Calculated properties

When a surface Si atom (bonded to 3 N, and to O of the adsorbate; 0.3 Å below the adsorbate-free surface's top heavy atom; Si-N 1.70 to 1.78 Å, Si-adsorbate O 1.71 Å) beside intact adsorbed hexafluoroacetylacetone (enol) on bare β-Si3N4(0001) (coverage 0.67 per nm²) is calculated with r²SCAN on r²SCAN+rVV10 geometries (remark: the surface is metastable, as it has a lower form; at best metastable, as a reacted form is lower), the initial-state Bader charge of Si (no core hole) is 3.08 e and the Si Bader charge (core-hole state, incl. hole charge) is 3.02 e. We ran r²SCAN on r²SCAN+rVV10 geometries on a surface Si atom (bonded to 3 Si, and to Si of the adsorbate; 1.5 Å below the adsorbate-free surface's top heavy atom) beside reacted SiH2 (turned into H3OSi (with OH from the slab, on Si)) on OH- and H-passivated Si(100)-2×1 (one of each per dimer, OH lining one side of the row and H the other) (at a coverage of 0.85/nm²) (remark: the surface is metastable, as it has a lower form; other products may be lower) and found that its initial-state Bader charge of Si (no core hole) is -0.21 e and its Si Bader charge (core-hole state, incl. hole charge) is -1.52 e.